Computed values

HSE06 hybrid DFT gives the (001) monoclinic Al4Cu2Ti3 surface (space group C2/m, no. 12) (20.3 Å thin film) (remark: doubtful: it includes the strain energy of another functional's geometry) a surface energy per unit area of 1.79 J/m².
r2SCAN meta-GGA predicts that tetragonal Pd2La2PAsO2 (space group P4mm, no. 99) has a lattice parameter a of 4.195 angstrom and a lattice constant c of 8.337 angstrom.
HSEsol gives tetragonal CdCu2GeTe4 (space group I-42m, no. 121) a calculated ε(lowest unoccupied) − ε(highest occupied) of 0.569 eV.
DFT (PBEsol) gives the (11-20) rhombohedral Al3CuIr2Ru2 surface (space group R-3m, no. 166) (10.5 Å thin film) a WF of 4.95 eV.
sX-LDA gives the (10-10) hexagonal CuMgP surface (space group P63mc, no. 186) (6.8 Å thin film) a CBM depth below vacuum of 4.22 eV.
PET-OMat-S (machine-learned potential) gives Ge on the Al site (Ge_Al) (site 2 of 2) in tetragonal Al2FeMn (space group I-4m2, no. 119) (1 out of 18) a substitutional energy of 0.40 eV.
r2SCAN meta-GGA predicts that orthorhombic Mo4Nb (space group Fmmm, no. 69) has a density of electronic states g(E) within roughly 0.2 eV on either side of the Fermi level of 0.523 states/eV per atom.
SevenNet-0 (machine-learned potential) predicts that hexagonal ordered Cs0.5Rb0.5YSe2 (space group P-6m2, no. 187) (remark: without LO-TO splitting) has a highest optical phonon frequency at Γ of 196 cm-1.
DFT (PBEsol) predicts that the (100) tetragonal Pd2LaSbP surface (space group P4/nmm, no. 129) (6.7 Å thin film) has a surface energy per unit area of 1.08 J/m².
MACE-MPA-0 (machine-learned potential) predicts that a neutral W vacancy defect (Va_W) in tetragonal WV3 (space group P4/mmm, no. 123) (W-rich environment, 32 atoms per supercell) has a formation energy E_f of 3.27 eV.
Stillinger-Weber (force field) predicts that the (010) monoclinic ZnHg4CdS6 surface (space group Cm, no. 8) (18.4 Å thin film) has a surface energy per unit area of 0.67 J/m².
DFT-LDA gives Sn on the In site (Sn_In) in trigonal In3AgPdIrY3 (space group P3, no. 143) (1 out of 9) a density of electronic states g(E) within roughly 0.4 eV on either side of the Fermi level of 0.526 states/eV per atom.
r2SCAN+D4 gives the (0001) rhombohedral lanthanum oxide surface (space group R-3c, no. 167) (5.1 Å thin film) a surface energy per unit area of 1.06 J/m².
r2SCAN meta-GGA gives rhombohedral ordered Mg0.5Zn0.5HfPt2 (space group R-3m, no. 166) a formation enthalpy of -0.99 eV atom⁻¹.
DFT (PBEsol) predicts that a neutral Sc vacancy (site 1 of 2) in Sc2In2GaN5 (space group R3m) (30-atom cell, from the pure elements) has a formation energy E_f of 9.06 eV.
MEAM (force field) gives the (0001) rhombohedral manganese surface (space group R-3m, no. 166) (9.9 Å thin film) a surface energy per unit area of 1.34 J/m².
r2SCAN meta-GGA predicts that a neutral S vacancy defect (Vac_S) (next to 4 Cd and 2 Mg) in orthorhombic ordered Mg0.5Cd0.5S0.75Te0.25 (space group Cmmm, no. 65) (32-atom host supercell, chemical potentials taken from the elemental phases) (remark: doubtful: it includes the strain energy of another functional's geometry) has a formation energy E_f of 2.87 eV.
r2SCAN meta-GGA gives Fe on the Mo site (Fe_Mo) (next to 6 Mo, 4 Nb and 4 Ti) in monoclinic Mo3NbTi2 (space group C2, no. 5) (1 out of 12) a density of electronic states g(E) within roughly 0.4 eV on either side of the Fermi level of 0.875 states/eV per atom.
vdW-DF3-opt2 predicts that orthorhombic Ni2TiHf2 (space group Immm, no. 71) has a calculated E_gap of 0.00 eV.
BEEF-vdW gives a neutral Sn vacancy defect (Va_Sn) in cubic ordered V3Sn0.5Ge0.5 (space group Pm-3, no. 200) (32-atom host supercell) a density of electronic states g(E) within roughly 0.4 eV on either side of the Fermi level of 1.445 states/eV per atom.
DFT (PBEsol) predicts that rhombohedral CoRu3Sc2 (space group R-3m, no. 166) has a density of electronic states g(E) within roughly 0.4 eV on either side of the Fermi level of 1.053 states/eV per atom, an electron spin polarization in an energy window around EF of -14.29 % and a maximum spin magnetic moment on a single atom of 0.574 Bohr magnetons.
DFT (PBEsol) predicts that the (0001) trigonal RhIr2 surface (space group P-3m1, no. 164) (6.6 Å thin film) has a WF of 5.50 eV.
HSE06 hybrid DFT predicts that the (010) orthorhombic Zn2BaSb2 surface (space group Pnma, no. 62) (6.7 Å thin film) has a calculated direct band gap of 1.154 eV.
DD-r2SCANH predicts that In on the B site (In_B) in tetragonal rubidium tetracyanoborate (space group I41/a, no. 88) (1 out of 4) has a calculated maximum gap around the Fermi energy of 10.54 eV and a calculated ε(lowest unoccupied) − ε(highest occupied) of 10.54 eV.